Q: What does r2SCAN+rVV10 give for tetragonal Cd4MnIn2Te8 [I-4m2, no. 119]?
A: The formation energy from the elements is -0.49 eV atom⁻¹.

Q: What does HSEsol give for LiGe26Te27 [Fm-3m]?
A: The computed VBM–CBM gap is 0.00 eV.

Task: estimate the vdW-DF3-opt2 result for orthorhombic ZrTe5 [Cmcm, no. 63].
Answer: exfoliation energy per unit area 18.19 meV/Å²

Q: What does r²SCAN give for orthorhombic Nb5B6 [Cmmm, no. 65]?
A: The compression modulus is 279 GPa.

Q: What does r2SCAN+rVV10 give for the monoclinic Sc5W2C7(112) surface [C2/m, no. 12]?
A: The specific surface energy is 1.64 J/m2.

Task: estimate the optB86b-vdW result for CdI2-type PdTe2.
Answer: computed VBM–CBM gap 0.00 eV
In the lab, it shows a band gap of 0 eV (C6, a metal, no gap).

Q: What does r²SCAN give for the orthorhombic Ir3Si2(001) surface [Pnma, no. 62] (remark: perhaps lowered by a distortion)?
A: The specific surface energy is 1.81 J/m2.

Q: What does r2SCAN, from the Fermi surface give for orthorhombic RuIr2 [Immm, no. 71]?
A: The average unscreened plasma frequency is 9.19 eV.

Task: estimate the HSE06 result for Ag2SnTeSe2 [Cmc21].
Answer: computed lowest direct bandgap 0.75 eV

Task: estimate the r2SCAN+rVV10 result for a neutral selenium vacancy in orthorhombic BaGa2Se4 [Fddd, no. 70] (in the selenium-rich limit).
Answer: defect formation enthalpy ΔHf 2.73 eV

Task: estimate the r2SCAN+rVV10 result for BiSeS5 [P1].
Answer: average volume per atom 28.4 Å^3/atom

Q: What does DD-RSH-CAM, as a correction to r2SCAN+rVV10 give for the beta-NaFeO2-type ZnGeN2(010) surface (atoms: as cut)?
A: The IP (DD-RSH-CAM) is 6.71 eV and the DD-RSH-CAM electron affinity is 2.90 eV.

Task: estimate the HSE06+D3 result for orthorhombic ordered ZnTe0.25Se0.75 [Pmm2, no. 25].
Answer: computed VBM–CBM gap 2.08 eV

Task: estimate the GGA-PBEsol result for orthorhombic HfGe [Pnma, no. 62].
Answer: calculated density 11.71 g/cc, energy relative to competing phases -1 meV per atom and density of states at the Fermi energy 0.18 per eV per atom

Task: estimate the r²SCAN result for the L11 NiCu(0001) surface [R-3m, no. 166].
Answer: E_ads(H) from r2SCAN -0.669 eV

Task: estimate the HSE06 result for monoclinic SrCaYRuO6 [Pc, no. 7].
Answer: computed VBM–CBM gap 2.81 eV